Relaxed structures from a DFT study of Hf on Si's site near the interface of Hf0.5Zr0.5O2/SiO2 on Si(001)

They can include metastable forms and reference structures, such as a clean host or a free molecule. Learned potentials proposed many of the starting structures, and made any amorphous part.

A periodic cell (H4Hf18O130Si121Zr16), relaxed in r2SCAN:
289
Lattice="10.8885 0 0 0 10.8885 0 1.0861 -0.355 38.0228" pbc="T T T"
O 2.863 2.718 0.135
O 8.33 8.1 0.195
Si 4.036 3.85 0.289
Si 9.468 9.261 0.265
Si 1.6 1.721 0.412
Si 2.013 7.037 0.377
Si 4.115 9.372 0.401
Si 7.215 6.957 0.501
Si 7.519 1.79 0.561
Si 9.192 3.568 0.591
Si 0.253 8.139 1.535
Si 2.84 0.039 1.597
Si 5.684 2.774 1.643
Si 8.492 0.013 1.708
Si 3.037 5.454 1.721
Si 5.643 8.185 1.732
Si 0.11 2.755 1.843
Si 8.325 5.371 1.792
Si 4.283 1.365 2.961
Si 9.8 6.783 2.988
Si 1.545 9.521 2.985
Si 7.044 9.562 3.035
Si 1.569 4.146 3.061
Si 6.94 4.09 3.149
Si 4.357 6.794 3.119
Si 9.796 1.284 3.183
Si 5.64 0.015 4.369
Si 2.939 2.725 4.359
Si 8.361 2.693 4.428
Si 0.227 5.478 4.431
Si 2.926 8.178 4.37
Si 8.416 8.155 4.353
Si 5.659 5.456 4.52
Si 0.272 10.825 4.478
Si 4.298 9.528 5.747
Si 6.993 1.348 5.766
Si 1.621 1.359 5.773
Si 4.263 4.069 5.782
Si 9.745 4.077 5.76
Si 1.585 6.834 5.765
Si 7.073 6.824 5.788
Si 9.75 9.485 5.776
Si 2.965 0.003 7.14
Si 8.378 -0.016 7.094
Si 0.227 2.714 7.114
Si 5.646 2.716 7.117
Si 8.405 5.436 7.145
Si 2.925 5.46 7.116
Si 0.22 8.145 7.142
Si 5.676 8.177 7.118
Si 9.729 1.348 8.459
Si 4.329 1.362 8.502
Si 1.576 4.103 8.469
Si 7.008 4.068 8.474
Si 4.31 6.795 8.473
Si 9.762 6.791 8.514
Si 1.581 9.517 8.478
Si 7.046 9.531 8.48
Si 5.718 0.014 9.843
Si 11.068 -0.036 9.811
Si 8.354 2.696 9.829
Si 2.964 2.765 9.808
Si 5.661 5.427 9.841
Si 2.965 8.171 9.831
Si 8.388 8.161 9.849
Si 11.109 5.424 9.864
Si 1.567 1.373 11.053
Si 4.33 4.072 11.243
Si 9.688 4.069 11.177
Si 1.597 6.81 11.185
Si 7.016 6.796 11.189
Si 4.372 9.532 11.164
Si 9.715 9.522 11.247
Si 7.045 1.346 11.271
Si 2.996 0.094 12.367
Si 11.046 2.628 12.418
Si 11.127 8.164 12.55
Si 5.689 2.706 12.645
Si 8.356 5.45 12.565
Si 2.966 5.478 12.553
Si 5.71 8.17 12.575
Si 8.349 -0.047 12.685
Si 1.509 4.029 13.668
Si 1.701 9.605 13.686
Si 4.285 1.303 13.935
Si 9.755 6.814 13.916
Si 4.296 6.867 13.946
Si 9.807 1.291 13.954
Si 7.035 4.089 14.013
Si 7 9.477 14.12
Si 2.62 2.542 15.038
Si 10.934 5.164 15.063
Si 3.295 8.669 15.101
Si 0.627 0.158 15.16
Si 8.728 2.936 15.209
Si 5.074 10.35 15.217
Si 5.88 5.759 15.26
Si 8.255 7.865 15.42
O 1.601 1.394 15.632
O 9.847 4.06 15.676
O 7.097 6.755 15.678
H 0.829 5.792 16.147
O 3.022 3.505 16.293
O 8.142 2.198 16.55
O 2.445 8.357 16.494
O 11.299 10.153 16.524
H 5.343 -0.139 16.629
O 5.153 5.505 16.692
O 8.862 8.126 16.934
Si 1.339 9.129 17.412
Si 2.6 3.561 17.857
O 6.458 3.634 17.885
Si 7.816 2.758 18.038
O 1.042 4.055 18.027
O 9.884 5.885 17.96
Si 5.324 4.769 18.109
O 11.215 8.097 18.125
Si 9.725 7.485 18.162
O 2.806 2.082 18.433
O 9.211 3.456 18.532
O 3.794 4.424 18.564
Si 10.463 4.513 18.621
O 2.149 9.906 18.559
O 7.357 1.6 19.045
O 5.962 5.659 19.303
Hf 2.22 0.674 19.57
O 9.01 7.793 19.614
O 11.327 1.317 19.977
O 6.541 10.201 20.057
O 10.731 4.79 20.186
Si 7.411 0.67 20.356
O 8.994 0.333 20.561
Si 6.371 5.295 20.831
Si 10.272 1.103 21.15
O 7.83 4.677 21.128
O 3.244 0.593 21.192
Si 9.231 8.086 21.204
Hf 5.983 8.896 21.394
O 5.275 4.252 21.461
O 6.334 6.769 21.53
O 10.43 9.043 21.514
O 6.966 1.343 21.745
O 3.251 5.835 21.723
Zr 9.757 4.564 21.835
O 9.968 2.501 21.99
O 4.125 8.331 21.98
O 7.888 8.662 22.03
O 9.379 6.696 22.095
O 1.543 7.763 22.219
O 2.877 3.209 22.293
Si 3.902 4.449 22.265
O 10.929 0.348 22.435
Si 3.008 7.254 22.443
O 5.435 10.332 22.708
Hf 3.218 1.141 23.065
O 11.324 4.872 23.194
Zr 11.549 9.3 23.179
Zr 7.611 6.71 23.343
O 2.543 10.028 23.459
Hf 6.558 0.936 23.666
O 1.542 1.895 23.816
O 4.952 2.092 23.764
O 6.473 5.108 23.845
O 3.846 4.716 23.913
Hf 10.408 1.622 24.043
O 8.869 4.923 23.963
O 8.377 2.024 24.091
O 3.331 7.269 24.121
O 5.889 7.685 24.096
Hf 1.871 3.895 24.246
Zr 4.437 9.247 24.208
O 11.457 7.873 24.735
O 10.605 -0.198 24.834
Zr 10.426 6.052 24.817
O 8.721 7.485 24.858
Hf 5.049 6.011 25.035
O 6.245 10.193 24.999
Zr 7.511 3.686 25.055
O 3.741 0.437 25.191
O 10.978 3.18 25.344
O 1.402 5.53 25.546
O 6.588 1.716 25.715
O 5.616 4.127 25.938
O 2.719 3.064 25.968
Zr 4.605 2.308 26.085
Hf 2.138 7.375 26.058
O 3.713 8.796 26.126
O 6.706 6.306 26.391
O 3.768 6.085 26.586
O 8.631 9.74 26.631
O 9.785 6.026 26.701
O 1.463 0.828 26.95
Hf 8.296 7.596 26.872
Hf 10.511 10.483 26.864
Zr 6.806 10.628 26.872
O 8.008 3.771 26.974
O 1.238 9.149 26.954
Zr 3.013 10.488 27.001
O 9.938 1.518 27.116
Hf 0.926 2.764 27.214
O 4.781 0.713 27.505
O 6.515 8.766 27.682
Zr 6.475 4.891 27.917
O 1.857 6.913 28.121
O 4.985 3.324 28.194
O 9.918 7.924 28.188
O 7.36 1.081 28.322
O 10.404 3.95 28.301
O 2.284 3.764 28.408
Hf 8.878 2.533 28.477
Zr 3.264 5.537 28.554
O 7.987 6.151 28.624
Hf 9.921 5.873 28.873
O 5.181 6.307 28.945
O 2.752 9.701 28.981
O 10.585 10.366 28.962
Zr 11.669 8.539 29.09
Zr 5.664 1.758 29.334
O 0.91 1.883 29.45
O 7.261 3.46 29.491
Hf 5.765 8.253 29.493
O 5.44 10.42 29.816
O 3.736 1.468 29.982
O 11.08 6.924 30.236
Hf 2.365 2.937 30.302
O 9.259 1.921 30.379
O 2.965 5.055 30.468
O 7.36 8.128 30.5
Hf 3.606 10.33 30.62
Zr 10.874 0.514 30.694
O 9.515 4.703 30.827
O 4.379 8.412 30.973
O 11.761 9.371 31.009
O 5.804 2.546 31.345
Zr 7.894 3.268 31.504
O 1.97 0.86 31.703
O 1.026 3.7 31.703
Si 10.555 4.511 32.039
Si 7.695 8.4 32.055
O 3.448 3.329 32.211
O 7.066 4.981 32.17
O 9.158 7.852 32.328
Hf 11.15 7.859 32.251
O 9.862 0.137 32.408
O 2.376 7.206 32.358
O 7.455 9.961 32.371
Si 4.811 2.596 32.635
Zr 2.49 5.17 32.565
O 7.753 1.709 32.721
O 11.201 5.808 32.74
O 3.219 9.831 32.783
O 6.482 7.619 32.904
Si 8.374 0.255 33.019
O 4.284 1.1 33.017
Si 2.763 0.472 33.091
O 9.747 3.585 33.143
O 4.721 5.947 33.065
Hf 4.047 7.943 33.056
Si 6.366 5.958 33.214
O 5.431 3.332 33.951
O 11.197 8.722 34.034
O 1.933 0.766 34.41
O 2.42 5.204 34.526
O 8.204 0.059 34.636
O 7.181 5.831 34.618
Si 9.973 3.43 34.804
O 3.396 7.624 34.913
O 11.498 2.871 35.141
O 8.776 2.501 35.329
O 9.255 7.463 35.339
O 3.472 2.554 35.42
O 9.636 4.904 35.362
Si 1.949 1.952 35.527
Si 5.098 2.814 35.477
Si 2.429 6.462 35.545
Si 10.748 8.142 35.462
O 6.179 1.585 35.633
Si 8.489 6.053 35.57
Si 7.788 1.245 35.652
O 11.811 6.982 35.842
O 5.43 3.831 36.709
O 10.802 9.236 36.691
O 1.86 1.267 36.993
O 2.868 5.883 36.999
O 8.156 0.78 37.144
O 7.877 5.979 37.071
H 5.849 9.583 37.209
H 10.763 3.639 37.285
O 4.119 7.879 37.953

A periodic cell (H4Hf18O130Si121Zr16, charge -1, net moment 1 μB), relaxed in r2SCAN:
289
Lattice="10.8885 0 0 0 10.8885 0 1.0861 -0.355 38.0228" pbc="T T T"
O 2.86 2.721 0.125
O 8.327 8.098 0.185
Si 4.034 3.851 0.301
Si 9.465 9.26 0.277
Si 1.602 1.722 0.425
Si 2.013 7.042 0.392
Si 4.113 9.374 0.418
Si 7.214 6.959 0.513
Si 7.517 1.791 0.581
Si 9.188 3.565 0.609
Si 0.25 8.142 1.546
Si 2.838 0.041 1.609
Si 8.491 0.011 1.72
Si 5.679 2.777 1.655
Si 3.034 5.456 1.732
Si 5.643 8.186 1.744
Si 8.322 5.373 1.803
Si 0.111 2.754 1.855
Si 4.279 1.37 2.974
Si 9.796 6.786 3
Si 1.54 9.525 2.997
Si 7.042 9.563 3.049
Si 1.566 4.148 3.075
Si 4.354 6.797 3.131
Si 9.794 1.284 3.196
Si 6.933 4.096 3.161
Si 5.637 0.019 4.376
Si 2.936 2.729 4.368
Si 8.356 2.696 4.427
Si 0.223 5.482 4.438
Si 2.921 8.183 4.374
Si 8.414 8.157 4.362
Si 5.654 5.461 4.529
Si 0.27 10.827 4.487
Si 1.618 1.364 5.781
Si 6.99 1.355 5.771
Si 4.258 4.072 5.79
Si 9.738 4.08 5.763
Si 1.581 6.84 5.77
Si 7.069 6.829 5.795
Si 4.292 9.532 5.751
Si 9.747 9.487 5.785
Si 2.961 0.007 7.139
Si 8.374 -0.011 7.089
Si 0.221 2.72 7.11
Si 5.643 2.72 7.114
Si 8.401 5.439 7.142
Si 2.92 5.466 7.113
Si 0.218 8.148 7.142
Si 5.67 8.183 7.115
Si 4.324 1.367 8.5
Si 9.723 1.355 8.455
Si 1.569 4.109 8.465
Si 7.003 4.072 8.47
Si 4.304 6.802 8.47
Si 9.757 6.795 8.511
Si 1.578 9.52 8.477
Si 7.041 9.537 8.476
Si 5.713 0.018 9.833
Si 11.062 -0.03 9.798
Si 8.35 2.702 9.818
Si 2.958 2.771 9.794
Si 5.656 5.432 9.829
Si 2.962 8.176 9.822
Si 8.383 8.167 9.836
Si 11.104 5.43 9.855
Si 1.561 1.379 11.04
Si 4.324 4.077 11.23
Si 9.683 4.074 11.167
Si 1.593 6.815 11.175
Si 7.013 6.8 11.175
Si 4.37 9.534 11.156
Si 9.709 9.529 11.234
Si 7.042 1.351 11.26
Si 2.991 0.1 12.347
Si 11.04 2.631 12.399
Si 2.962 5.482 12.538
Si 8.352 5.456 12.544
Si 11.12 8.171 12.533
Si 5.683 2.712 12.626
Si 5.706 8.171 12.558
Si 8.346 -0.043 12.669
Si 1.502 4.032 13.651
Si 1.695 9.613 13.668
Si 4.277 1.311 13.915
Si 9.802 1.297 13.939
Si 9.749 6.819 13.9
Si 4.292 6.871 13.933
Si 7.031 4.096 13.992
Si 6.997 9.479 14.102
Si 2.614 2.545 15.019
Si 10.926 5.167 15.042
Si 0.623 0.165 15.141
Si 3.292 8.678 15.078
Si 8.722 2.946 15.188
Si 5.879 5.762 15.241
Si 5.068 10.355 15.19
Si 8.25 7.869 15.403
O 1.596 1.4 15.624
O 9.84 4.067 15.67
O 7.092 6.76 15.674
H 0.818 5.793 16.131
O 3.02 3.502 16.283
O 8.132 2.212 16.535
O 2.445 8.365 16.48
O 11.295 10.162 16.512
H 5.337 -0.135 16.604
O 5.166 5.49 16.682
O 8.857 8.128 16.924
Si 1.336 9.136 17.392
Si 2.598 3.565 17.843
O 6.447 3.617 17.914
Si 7.817 2.754 18.027
O 1.039 4.059 18.021
O 9.88 5.891 17.963
Si 5.321 4.766 18.102
Si 9.723 7.493 18.148
O 11.213 8.105 18.113
O 2.801 2.09 18.434
O 9.208 3.458 18.525
O 2.142 9.909 18.549
O 3.788 4.431 18.555
Si 10.46 4.515 18.61
O 7.385 1.58 19.03
O 5.956 5.66 19.299
Hf 2.215 0.675 19.558
O 9.015 7.803 19.609
O 11.32 1.311 19.971
O 6.54 10.199 20.057
O 10.728 4.784 20.18
Si 7.414 0.667 20.352
O 8.992 0.322 20.582
Si 6.369 5.294 20.824
O 7.829 4.677 21.126
O 3.237 0.595 21.186
Si 10.273 1.099 21.151
Si 9.232 8.087 21.199
Hf 5.983 8.893 21.392
O 5.274 4.252 21.459
O 6.333 6.765 21.529
O 10.429 9.041 21.521
O 6.959 1.351 21.734
O 3.252 5.837 21.727
Zr 9.758 4.564 21.829
O 9.972 2.499 21.989
O 4.124 8.332 21.981
O 7.888 8.658 22.027
O 9.378 6.694 22.088
O 1.543 7.762 22.224
O 2.878 3.212 22.293
Si 3.905 4.45 22.267
O 10.938 0.349 22.435
Si 3.01 7.256 22.448
O 5.442 10.329 22.704
Hf 3.22 1.139 23.058
O 11.324 4.87 23.193
Zr 0.662 9.3 23.183
Zr 7.611 6.708 23.34
O 2.544 10.03 23.458
Hf 6.562 0.938 23.658
O 1.547 1.896 23.817
O 4.954 2.092 23.76
O 6.474 5.106 23.849
O 3.849 4.716 23.914
Hf 10.413 1.624 24.042
O 8.87 4.923 23.962
O 8.382 2.023 24.086
O 3.332 7.271 24.125
O 5.891 7.684 24.095
Hf 1.875 3.895 24.247
Zr 4.439 9.254 24.214
O 11.457 7.876 24.74
O 10.608 -0.195 24.835
Zr 10.428 6.053 24.817
O 8.72 7.482 24.857
Hf 5.052 6.012 25.039
O 6.25 10.196 24.996
Zr 7.511 3.683 25.057
O 3.749 0.435 25.188
O 10.978 3.18 25.345
O 1.404 5.534 25.545
O 6.593 1.72 25.708
O 5.617 4.125 25.943
O 2.714 3.07 25.971
Zr 4.602 2.294 26.076
Hf 2.142 7.378 26.064
O 3.722 8.794 26.135
O 6.706 6.308 26.395
O 3.769 6.084 26.59
O 8.639 9.737 26.632
O 9.786 6.025 26.701
Hf 8.298 7.598 26.873
Hf 10.517 10.483 26.867
Zr 6.81 10.636 26.87
O 1.462 0.827 26.955
O 8.01 3.77 26.977
O 1.24 9.147 26.96
Zr 3.023 10.494 27.011
O 9.94 1.519 27.119
Hf 0.931 2.763 27.213
O 4.805 0.703 27.508
O 6.522 8.77 27.686
Zr 6.476 4.89 27.919
O 1.862 6.911 28.126
O 4.982 3.333 28.208
O 9.922 7.921 28.191
O 7.369 1.084 28.324
O 10.409 3.951 28.302
O 2.283 3.763 28.413
Hf 8.883 2.536 28.481
Zr 3.269 5.532 28.558
O 7.99 6.151 28.627
Hf 9.924 5.873 28.875
O 5.184 6.309 28.948
O 2.751 9.699 28.992
O 10.587 10.364 28.966
Zr 11.672 8.537 29.095
Zr 5.668 1.761 29.332
O 0.911 1.882 29.456
O 7.265 3.46 29.495
Hf 5.769 8.256 29.495
O 5.446 10.42 29.825
O 3.738 1.465 29.979
O 11.083 6.92 30.239
Hf 2.369 2.934 30.305
O 9.262 1.919 30.383
O 2.968 5.052 30.472
O 7.362 8.129 30.505
Hf 3.613 10.33 30.626
Zr 10.876 0.511 30.699
O 9.519 4.699 30.831
O 4.383 8.41 30.976
O 11.754 9.368 31.016
O 5.806 2.546 31.348
Zr 7.896 3.265 31.509
O 1.974 0.856 31.706
O 1.029 3.696 31.709
Si 10.557 4.506 32.045
Si 7.697 8.396 32.061
O 3.451 3.325 32.215
O 7.07 4.978 32.174
O 9.16 7.844 32.329
Hf 11.152 7.855 32.26
O 9.864 0.139 32.414
O 2.378 7.202 32.361
O 7.461 9.956 32.38
Si 4.814 2.593 32.64
Zr 2.493 5.165 32.574
O 7.753 1.704 32.721
O 11.205 5.803 32.744
O 3.22 9.827 32.787
O 6.485 7.615 32.909
Si 8.376 0.253 33.029
O 4.288 1.094 33.013
Si 2.765 0.469 33.096
O 9.749 3.582 33.148
O 4.724 5.943 33.068
Hf 4.049 7.938 33.061
Si 6.369 5.954 33.221
O 5.433 3.328 33.956
O 11.193 8.722 34.038
O 1.935 0.763 34.413
O 2.428 5.205 34.531
O 8.206 0.059 34.644
O 7.185 5.828 34.623
Si 9.975 3.427 34.813
O 3.399 7.623 34.914
O 11.502 2.868 35.142
O 8.777 2.497 35.329
O 9.255 7.46 35.337
O 3.474 2.551 35.416
O 9.636 4.903 35.365
Si 1.951 1.948 35.536
Si 5.1 2.812 35.488
Si 10.747 8.142 35.47
O 6.181 1.582 35.634
Si 8.49 6.052 35.581
Si 2.433 6.462 35.556
Si 7.79 1.243 35.666
O 11.811 6.979 35.833
O 5.431 3.83 36.714
O 10.806 9.233 36.697
O 1.864 1.262 36.998
O 2.869 5.889 37.008
O 7.876 5.979 37.078
O 8.158 0.783 37.155
H 5.845 9.586 37.225
H 10.751 3.628 37.296
O 4.118 7.882 37.956

A periodic cell (H4Hf18O130Si121Zr16), relaxed in r2SCAN:
289
Lattice="10.8885 0 0 0 10.8885 0 1.0861 -0.355 38.0228" pbc="T T T"
O 2.865 2.7 0.137
O 8.331 8.079 0.204
Si 4.034 3.834 0.294
Si 9.466 9.244 0.275
Si 1.599 1.706 0.411
Si 2.01 7.019 0.379
Si 4.115 9.354 0.404
Si 7.212 6.94 0.507
Si 7.516 1.772 0.565
Si 9.191 3.547 0.597
Si 0.251 8.118 1.539
Si 2.836 0.018 1.596
Si 5.681 2.753 1.648
Si 8.486 -0.008 1.713
Si 3.03 5.433 1.724
Si 5.64 8.165 1.737
Si 0.109 2.732 1.847
Si 8.321 5.349 1.795
Si 4.281 1.34 2.962
Si 9.799 6.757 2.99
Si 1.546 9.496 2.987
Si 7.042 9.538 3.04
Si 1.568 4.12 3.065
Si 4.355 6.769 3.12
Si 9.795 1.258 3.187
Si 6.939 4.066 3.153
Si 5.636 -0.013 4.371
Si 2.937 2.697 4.362
Si 8.358 2.664 4.431
Si 0.223 5.45 4.432
Si 8.414 8.127 4.355
Si 2.924 8.15 4.372
Si 5.656 5.428 4.523
Si 0.27 10.796 4.48
Si 4.297 9.497 5.748
Si 1.62 1.328 5.774
Si 6.992 1.317 5.768
Si 4.262 4.037 5.785
Si 9.745 4.046 5.762
Si 1.584 6.802 5.766
Si 7.072 6.793 5.789
Si 9.749 9.452 5.778
Si 8.375 -0.051 7.095
Si 2.963 -0.032 7.141
Si 0.225 2.68 7.116
Si 5.645 2.682 7.119
Si 2.92 5.425 7.117
Si 8.403 5.402 7.145
Si 0.219 8.11 7.143
Si 5.674 8.143 7.12
Si 4.328 1.324 8.502
Si 9.728 1.31 8.459
Si 7.011 4.029 8.474
Si 1.575 4.064 8.472
Si 4.309 6.756 8.472
Si 9.764 6.75 8.514
Si 1.579 9.479 8.477
Si 7.045 9.494 8.482
Si 11.066 -0.076 9.811
Si 5.718 -0.023 9.844
Si 2.962 2.722 9.81
Si 8.356 2.655 9.831
Si 5.659 5.383 9.838
Si 2.962 8.13 9.827
Si 8.388 8.118 9.846
Si 11.106 5.379 9.869
Si 1.564 1.33 11.057
Si 4.334 4.022 11.242
Si 9.691 4.015 11.188
Si 7.021 6.745 11.181
Si 1.599 6.764 11.182
Si 4.369 9.49 11.156
Si 9.713 9.479 11.243
Si 7.047 1.307 11.276
Si 2.993 0.048 12.366
Si 11.05 2.575 12.438
Si 2.967 5.424 12.544
Si 11.122 8.115 12.541
Si 8.346 5.39 12.566
Si 5.712 8.123 12.552
Si 8.351 -0.09 12.684
Si 5.691 2.66 12.657
Si 1.521 3.982 13.679
Si 1.699 9.552 13.677
Si 4.284 1.249 13.938
Si 4.315 6.807 13.917
Si 9.75 6.756 13.897
Si 9.81 1.228 13.975
Si 7.035 4.037 14.041
Si 6.989 9.429 14.099
Si 2.631 2.492 15.054
Si 10.935 5.119 15.057
Si 3.291 8.582 15.065
Si 0.646 0.096 15.175
Si 8.736 2.877 15.232
Si 5.06 10.281 15.212
Si 5.879 5.725 15.276
Si 8.25 7.824 15.378
O 1.603 1.347 15.627
O 9.861 4.004 15.673
O 7.1 6.72 15.701
H 0.841 5.765 16.12
O 3.04 3.403 16.343
O 2.41 8.193 16.422
O 8.169 2.147 16.59
O 0.491 10.107 16.559
H 5.337 10.672 16.625
O 5.113 5.504 16.699
O 8.907 8.141 16.861
Si 1.408 9.031 17.396
O 6.464 3.641 17.816
O 9.875 5.867 17.843
Si 2.563 3.527 17.888
O 1.022 4.077 17.998
Si 7.808 2.76 18.051
Si 5.314 4.745 18.104
Si 9.735 7.457 18.084
O 11.225 8.084 18.156
O 2.608 2.069 18.542
O 2.368 9.745 18.475
O 9.19 3.474 18.552
O 3.801 4.349 18.581
Si 10.446 4.536 18.599
O 7.279 1.666 19.103
O 5.976 5.625 19.295
O 8.957 7.7 19.519
Hf 2.321 0.484 19.552
O 11.34 0.525 20.016
O 6.257 10.242 20.011
O 10.717 4.898 20.134
O 8.813 -0.051 20.174
Si 7.317 0.58 20.285
Si 6.359 5.362 20.848
Si 10.216 -0.155 20.897
Si 9.181 8.065 21.078
O 10.446 9.099 21.143
O 3.263 0.565 21.22
O 7.83 4.859 21.265
Hf 5.887 8.95 21.427
O 5.255 4.323 21.475
O 6.256 6.854 21.506
O 3.187 5.891 21.738
O 7.15 1.159 21.77
Zr 9.849 4.605 21.861
O 7.89 8.724 21.886
O 4.032 8.391 21.966
O 9.471 6.844 22.111
O 10.169 2.753 22.235
O 2.889 3.246 22.308
Si 3.88 4.517 22.275
O 1.458 7.854 22.259
O 10.418 0.16 22.472
Si 2.927 7.311 22.462
O 5.341 10.4 22.746
Hf 3.248 1.18 23.074
O 11.405 5.082 23.21
Zr 7.629 6.725 23.28
Zr 11.534 9.362 23.332
O 2.468 10.066 23.515
Hf 6.569 0.943 23.695
O 1.517 1.864 23.741
O 4.988 2.137 23.749
O 6.484 5.163 23.846
Hf 10.355 1.71 23.903
O 3.832 4.778 23.916
O 8.889 4.987 23.959
O 5.875 7.732 24.042
O 8.329 2.074 24.11
O 3.293 7.329 24.131
Hf 1.837 3.909 24.21
Zr 4.431 9.281 24.256
Zr 10.429 6.095 24.835
O 8.692 7.521 24.831
O 11.445 7.929 24.8
O 10.709 -0.156 24.86
Zr 7.518 3.735 25.049
Hf 5.053 6.057 25.027
O 6.277 10.201 25
O 3.766 0.456 25.186
O 10.972 3.234 25.289
O 1.396 5.559 25.597
O 6.574 1.731 25.741
O 2.714 3.088 25.914
O 5.619 4.164 25.923
Zr 4.609 2.349 26.093
Hf 2.147 7.392 26.102
O 3.728 8.827 26.162
O 6.696 6.352 26.39
O 3.78 6.119 26.589
O 8.649 9.789 26.625
O 9.756 6.065 26.71
Zr 6.823 -0.219 26.885
Hf 8.293 7.639 26.861
Hf 10.532 10.547 26.852
O 1.493 0.887 26.985
O 8.006 3.802 26.973
O 1.253 9.191 26.982
Zr 3.017 10.525 27.037
O 9.957 1.578 27.124
Hf 0.914 2.821 27.168
O 4.783 0.747 27.515
O 6.531 8.802 27.689
Zr 6.478 4.928 27.912
O 1.876 6.946 28.15
O 4.987 3.356 28.18
O 9.913 7.954 28.193
O 7.375 1.117 28.331
O 10.41 3.998 28.293
O 2.292 3.77 28.388
Hf 8.89 2.577 28.492
Zr 3.268 5.547 28.557
O 7.97 6.192 28.629
Hf 9.905 5.913 28.881
O 5.177 6.33 28.951
O 2.756 9.739 29.006
O 10.587 10.4 28.967
Zr 11.658 8.577 29.101
Zr 5.668 1.793 29.333
O 0.883 1.922 29.474
O 7.257 3.493 29.493
Hf 5.773 8.274 29.495
O 5.455 10.451 29.817
O 3.74 1.497 29.979
O 11.068 6.953 30.243
Hf 2.355 2.953 30.295
O 9.243 1.949 30.391
O 2.954 5.067 30.462
O 7.359 8.14 30.511
Hf 3.63 10.362 30.634
Zr 10.869 0.537 30.702
O 9.511 4.723 30.83
O 4.395 8.44 30.981
O 11.738 9.394 31.022
O 5.802 2.569 31.346
Zr 7.89 3.285 31.513
O 1.972 0.875 31.703
O 1.024 3.721 31.71
Si 10.55 4.528 32.043
Si 7.688 8.418 32.067
O 3.444 3.348 32.21
O 7.066 5.002 32.175
O 9.151 7.872 32.346
Hf 11.141 7.876 32.258
O 9.853 0.162 32.415
O 2.374 7.222 32.354
O 7.445 9.981 32.37
Si 4.805 2.613 32.634
Zr 2.484 5.185 32.564
O 7.74 1.728 32.733
O 11.195 5.825 32.745
O 3.216 9.844 32.789
O 6.477 7.638 32.918
Si 8.364 0.273 33.022
O 4.281 1.113 33.007
Si 2.759 0.485 33.092
O 9.744 3.597 33.145
O 4.717 5.961 33.065
Hf 4.042 7.956 33.06
Si 6.361 5.975 33.22
O 5.424 3.342 33.955
O 11.195 8.729 34.047
O 1.929 0.775 34.41
O 2.416 5.208 34.523
O 8.197 0.064 34.637
O 7.175 5.841 34.625
Si 9.969 3.434 34.806
O 3.391 7.627 34.917
O 11.495 2.878 35.145
O 8.776 2.502 35.335
O 9.251 7.465 35.349
O 3.468 2.559 35.425
O 9.631 4.907 35.368
Si 1.944 1.958 35.53
Si 5.094 2.818 35.48
Si 2.427 6.462 35.547
Si 10.745 8.141 35.471
O 6.176 1.59 35.634
Si 8.484 6.055 35.575
Si 7.785 1.248 35.654
O 11.809 6.981 35.848
O 5.426 3.827 36.717
O 10.799 9.23 36.705
O 1.857 1.264 36.993
O 2.866 5.873 36.997
O 8.151 0.774 37.144
O 7.871 5.971 37.076
H 5.849 9.564 37.213
H 10.759 3.616 37.29
O 4.119 7.86 37.959
